A zinc atom occupying a platinum lattice site (Zn_Pt) in Pt2ScLa2 (P4/mbm, #127) (site fraction 1/12) was studied in r2SCAN meta-GGA, where its substitution energy equals 2.1 eV.
Within r2SCAN+SOC, a molybdenum atom occupying a tantalum lattice site (Mo_Ta) (site 1 of 2) in NbTa2TiC4 (P4mm, #99) (site fraction 1/8) (remark: doubtful: it includes the strain energy of another functional's geometry) is found to have a substitution energy of 1.5 eV.
Within r2SCAN+rVV10, a bromine atom occupying a tellurium lattice site (Br_Te) (6-fold site) in GeAs2Te4 (R-3m, #166) (site fraction 1/16) is found to have a substitution energy of -0.2 eV.
Within HSE06 hybrid DFT, a silicon atom occupying a phosphorus lattice site (Si_P) in CoPSe (Pca2_1, #29) (site fraction 1/8) (remark: doubtful: it includes the strain energy of another functional's geometry) is found to have a substitution energy of 1.7 eV.
Within r2SCAN meta-GGA, an arsenic atom occupying a silicon lattice site (As_Si) (site 4 of 4) in Pd3CoSi4 (Pm, #6) (site fraction 1/16) is found to have a substitution energy of 0.6 eV.
Within BEEF-vdW, a palladium atom occupying a gold lattice site (Pd_Au) (next to 5 Au, 1 Cu and 5 In) in In3CuAu6 (R-3, #148) (site fraction 1/24) (remark: doubtful: it includes the strain energy of another functional's geometry) is found to have a substitution energy of -0.5 eV.
A palladium atom occupying a niobium lattice site (Pd_Nb) in Cr3Si-type RhNb3 (site fraction 1/24) was studied in r2SCAN+rVV10, where its substitution energy equals 0.2 eV.
Within rev-vdW-DF2, an antimony atom occupying a selenium lattice site (Sb_Se) (site 2 of 3) in ordered ReS0.5Se1.5 (P-1, #2) (site fraction 1/18) (remark: doubtful: it includes the strain energy of another functional's geometry) is found to have a substitution energy of 1.7 eV.
A gallium atom occupying a mercury lattice site (Ga_Hg) (site 1 of 3) in Hg3Cd3MgS7 (P1, #1) (site fraction 1/6) was studied in r2SCAN meta-GGA, where its substitution energy equals -0.6 eV.
Within r2SCAN+D3(BJ)-ATM, a phosphorus atom occupying a nitrogen lattice site (P_N) (site 1 of 4) in Al2GaN3 (C2/m, #12) (site fraction 1/18) (remark: doubtful: it includes the strain energy of another functional's geometry) is found to have a substitution energy of 5.5 eV.
A scandium atom occupying a niobium lattice site (Sc_Nb) in GaZn3Nb2 (R-3m, #166) (site fraction 1/8) was studied in rVV10, where its substitution energy equals -0.2 eV.
Cd substituting for Mg in CaMgIn (I4/mmm) (1 in 10) was studied in DFT-LDA (remark: doubtful: it includes the strain energy of another functional's geometry), where its substitution energy equals -0.2 eV.
An antimony atom occupying a copper lattice site (Sb_Cu) in hexagonal β-CuCNS (site fraction 1/8) was studied in optPBE-vdW (remark: doubtful: it includes the strain energy of another functional's geometry), where its substitution energy equals 2.5 eV.
Within HSE06 hybrid DFT, a tantalum atom occupying a molybdenum lattice site (Ta_Mo) (next to 3 Mo, 1 Ti and 12 V) in Mo3V8Ti (P3m1, #156) (site fraction 1/9) is found to have a substitution energy of -0.6 eV.
A magnesium atom occupying a vanadium lattice site (Mg_V) in VNbO5 (Pnma, #62) (site fraction 1/4) was studied in BEEF-vdW (remark: doubtful: it includes the strain energy of another functional's geometry), where its substitution energy equals 6.4 eV.
A tin atom occupying a phosphorus lattice site (Sn_P) (next to 4 Al) in Al5In2P3As4 (R3m, #160) (site fraction 1/9) was studied in r2SCAN+D3(BJ)-ATM, where its substitution energy equals 2.8 eV.